Simulation summary

| Formula | System | Theory | Remark | Result |
|---|---|---|---|---|
| amorphous HfO2 with 6.7×10¹⁴ OH/cm² | reaction MoCl5 → MoCl4* + Cl* at a full inhibitor layer of bis(dimethylamino)dimethylsilane (bound by SiMe2(NMe2)2 + H* → SiC4H12N* + C2H7N; 1.7 per nm²), 1.19 nm² supercell | HSE06-D3(BJ)//r2SCAN+rVV10 | not checked against measurements; a surface atom is drawn up, over an unknown barrier; one patch of a glass that a learned potential made | energy of the adsorbed products relative to the separated reactants -2.62 eV |
| stack of orthorhombic Hf0.5Zr0.5O2 between W(001) electrodes with 6.0 more O per nm² | heterointerface 1 | HSE06 hybrid DFT | one small model of the interface; this method failed its lab check on electron barriers | hole barrier Φh (EF to oxide VBM) 3.97 eV |